optB88-vdW//rev-vdW-DF2 gives MoO2(acac)2 adsorbed on Mo(110) precovered with 4.6 O per nm² (1.75 nm² cell, acac: acetylacetonate) (remark: the same calculation in rev-vdW-DF2 missed its lab check on clean surfaces; an adsorbed state may be short-lived) an E_ads − E_ads(clean surface), positive if weaker of 0.48 eV. r2SCAN+rVV10//rev-vdW-DF2 predicts that Ru(dmpd)2 adsorbed on Ru(0001) precovered with 7.5 NH per nm² (1.59 nm² cell, dmpd: 2,4-dimethylpentadienyl) (remark: the same calculation in rev-vdW-DF2 missed its lab check on clean surfaces; the layer has a lower arrangement that the search missed; it binds differently on the clean surface) has an E_ads − E_ads(clean surface), positive if weaker of 1.41 eV. r2SCAN+rVV10//rev-vdW-DF2 gives chd adsorbed on Rh(111) precovered with 1.9 (Cp) per nm² (1.57 nm² cell, chd: 1,3-cyclohexadiene) (remark: the same calculation in rev-vdW-DF2 missed its lab check on clean surfaces; the slab's lower magnetic state isn't used; the clean surface's cell may differ in width) an E_ads − E_ads(clean surface), positive if weaker of 0.26 eV.